First-principles data

| Formula | Space group | System | Method | Remark | Result |
|---|---|---|---|---|---|
| Sn2HfSiO6 | R3 | free-standing 2D crystal, thickness of 2 layers | hybrid DFT (HSE06) | doubtful | valence band maximum below the vacuum level 5.31 eV |
| Ga4AlN2P3 | - | slab cut parallel to the (11-20) plane, around 7 Å in thickness, indices relative to the ordered structure's axes | DFT-PBEsol | - | CBM depth below vacuum 4.32 eV |